First-principles data

We ran PBE0-D3(BJ)//ωB97X-D3(BJ) on the pre-reactive complex in the gas-phase reaction of MoOF4 with Si(NH2)4 to give MoO(NH2)F3 and SiF(NH2)3 (singlet; second reactant: a molecular model of an amino group; surface modeled: silicon nitride) (remark: not checked against measurements) and found that its enthalpy at 298 K relative to the separated reactants is -95.7 kJ/mol.